r²SCAN+rVV10 run on WMoTi4C4 (Pm), (001) biaxial strain, ε = +1.5% finished: average DOS within approximately ±0.2 eV of the Fermi level = 0.305 states/eV per atom
DFT (r2SCAN) run on Nb3Zr (Fm-3m) finished: average DOS within approximately ±0.2 eV of the Fermi level = 1.597 states/eV per atom, mean Fermi speed = 4.607 10⁵ m/s, polarization-averaged intraband plasma energy = 7.716 eV, (ρλ)_avg over directions = 4.511 10⁻¹⁶ Ω m²
DFT (LDA) run on orthorhombic CuSrO2, ε_biax = -3% in the (010) plane, all other strains zero (remark: doubtful: a missing or small moment may come from starting with too little spin, or none) finished: average DOS within approximately ±0.2 eV of the Fermi level = 0.171 states/eV per atom
DFT (r2SCAN) run on TaO (P4/nmm), uniaxial [001] strain of +2.4%, laterally clamped finished: average DOS within approximately ±0.2 eV of the Fermi level = 0.650 states/eV per atom, mean Fermi speed = 3.851 10⁵ m/s
rev-vdW-DF2 run on PdIrGe (P-62m) finished: average DOS within approximately ±0.2 eV of the Fermi level = 0.671 states/eV per atom
DFT (LDA) run on Zn5SSe2Te2 (R3m) finished: average DOS within approximately ±0.2 eV of the Fermi level = 0.256 states/eV per atom
AM05 run on Al5Ag (P-1) finished: average DOS within approximately ±0.2 eV of the Fermi level = 0.334 states/eV per atom, polarization-averaged intraband plasma energy = 8.806 eV, (ρλ)_avg over directions = 7.948 10⁻¹⁶ Ω m²
WC run on Zn2Sc6O (Fm-3m), on the lattice of Mg2Sc6O finished: average DOS within approximately ±0.2 eV of the Fermi level = 0.950 states/eV per atom
DFT (PBEsol) run on PtCu3Mo4 (Cmm2), lattice fixed to that of Mo4Ir3Pt finished: average DOS within approximately ±0.2 eV of the Fermi level = 0.677 states/eV per atom
vdW-DF-cx run on CuAuSr2 (R3m) finished: average DOS within approximately ±0.2 eV of the Fermi level = 0.493 states/eV per atom, polarization-averaged intraband plasma energy = 3.901 eV, ħω_p,ab = 3.862 eV, (ρλ)_avg over directions = 21.08 10⁻¹⁶ Ω m², ρλ figure of merit for basal-plane transport = 21.58 10⁻¹⁶ Ω m²
r²SCAN-L run on InAgAuNi (I-4m2) finished: average DOS within approximately ±0.2 eV of the Fermi level = 0.493 states/eV per atom, mean Fermi speed = 6.808 10⁵ m/s
DFT (PBEsol) run on Ga2Al2N3As (P3m1), +2% biaxial strain in the (0001) plane finished: average DOS within approximately ±0.2 eV of the Fermi level = 0.132 states/eV per atom, E_strain = 7.720 meV per atom, average in-plane normal stress (+ tensile, − compressive) = 4.188 GPa
DFT (LDA) run on NbHfAsP (P-6m2), lattice fixed to that of HfZrAsP finished: average DOS within approximately ±0.2 eV of the Fermi level = 0.496 states/eV per atom
DFT (PBEsol) run on VGa3InSb5 (R3m) finished: average DOS within approximately ±0.2 eV of the Fermi level = 0.378 states/eV per atom, spin polarisation in the vicinity of the Fermi level = 83.87 %, maximum local spin moment = 2.069 μB
DFT (PBEsol) run on ZnCs2F5 (P4/mmm), ε_biax = +2% in the (001) plane, all other strains zero (remark: doubtful: the average over energy may be far from the value at the Fermi level itself, and can even change the other way) finished: average DOS within approximately ±0.2 eV of the Fermi level = 0.880 states/eV per atom
hybrid DFT (HSE06) run on AuLi2Si (F-43m) finished: average DOS within approximately ±0.2 eV of the Fermi level = 0.219 states/eV per atom, mean Fermi speed = 11.31 10⁵ m/s
DFT (PBEsol) run on Ti2Se3 (R-3c) finished: average DOS within approximately ±0.2 eV of the Fermi level = 0.807 states/eV per atom
DFT (PBEsol) run on HfCo2Si2 (I4/mmm), (100) biaxial strain, ε = -1.5% finished: average DOS within approximately ±0.2 eV of the Fermi level = 0.521 states/eV per atom, polarization-averaged intraband plasma energy = 4.513 eV, (ρλ)_avg over directions = 11.93 10⁻¹⁶ Ω m², E_strain = 6.965 meV per atom, average in-plane normal stress (+ tensile, − compressive) = -5.787 GPa
r²SCAN+SOC run on Nb2ZrTiSi2 (I4mm) finished: average DOS within approximately ±0.2 eV of the Fermi level = 0.480 states/eV per atom
DFT (r2SCAN) run on Co3Pt2 (R-3m), lattice fixed to that of Pt2Cu3 finished: average DOS within approximately ±0.2 eV of the Fermi level = 0.838 states/eV per atom, spin polarisation in the vicinity of the Fermi level = -61.65 %, maximum local spin moment = 2.090 μB
DFT (PBEsol) run on Ti2WPd3Ge3 (Amm2) finished: average DOS within approximately ±0.2 eV of the Fermi level = 0.737 states/eV per atom, modulus of rigidity (Hill average) = 79.22 GPa, E_VRH = 208.2 GPa, isotropic Poisson ratio (VRH) = 0.314, polycrystalline longitudinal sound velocity = 5.415 km/s, isotropic aggregate V_S = 2.818 km/s
PBEsol+D3(BJ) run on SrGaP (P4/nmm) finished: average DOS within approximately ±0.2 eV of the Fermi level = 0.245 states/eV per atom
hybrid DFT (HSE06) run on BGa3P3Sb (P3m1) finished: average DOS within approximately ±0.2 eV of the Fermi level = 0.130 states/eV per atom
hybrid DFT (HSE06) run on Cr5Ti (C2/m), (010) biaxial strain, ε = -0.8% finished: average DOS within approximately ±0.2 eV of the Fermi level = 0.445 states/eV per atom, E_strain = 1.255 meV per atom, average in-plane normal stress (+ tensile, − compressive) = -2.587 GPa
HSE12s run on ZnPt4Cd3 (I4/mmm) finished: average DOS within approximately ±0.2 eV of the Fermi level = 0.188 states/eV per atom
r²SCAN-L run on Sn2Cu2Sr (C2/m), +2% [001] uniaxial strain finished: average DOS within approximately ±0.2 eV of the Fermi level = 0.383 states/eV per atom
DFT (r2SCAN) run on Al3Pt (P-3m1), lattice fixed to that of CuAl3 finished: average DOS within approximately ±0.2 eV of the Fermi level = 0.363 states/eV per atom, mean Fermi speed = 8.105 10⁵ m/s, polarization-averaged intraband plasma energy = 8.034 eV, ħω_p,ab = 7.329 eV, Drude ħω_p (c-axis component) = 9.285 eV, (ρλ)_avg over directions = 8.207 10⁻¹⁶ Ω m²
PBEsol+SOC run on SrPdAuAg (I-4m2), on the lattice of CaPdAuAg finished: average DOS within approximately ±0.2 eV of the Fermi level = 0.245 states/eV per atom, mean Fermi speed = 8.242 10⁵ m/s
optB86b-vdW run on CoFe2 (Fd-3m), lattice fixed to that of Fe2Pd finished: average DOS within approximately ±0.2 eV of the Fermi level = 1.495 states/eV per atom, spin polarisation in the vicinity of the Fermi level = -55.75 %, maximum local spin moment = 2.093 μB
DFT (r2SCAN) run on GaAgSe2 (R-3m), lattice fixed to that of AgInSe2 finished: average DOS within approximately ±0.2 eV of the Fermi level = 0.223 states/eV per atom, mean Fermi speed = 3.787 10⁵ m/s
rev-vdW-DF2 run on Ga2CdPt2 (P-3m1) finished: average DOS within approximately ±0.2 eV of the Fermi level = 0.357 states/eV per atom
DFT (r2SCAN) run on PtCoW (Imm2), -2% [010] uniaxial strain finished: average DOS within approximately ±0.2 eV of the Fermi level = 0.707 states/eV per atom, mean Fermi speed = 4.221 10⁵ m/s, E_strain = 3.468 meV per atom, axial stress under uniaxial loading (tensile positive) = -4.142 GPa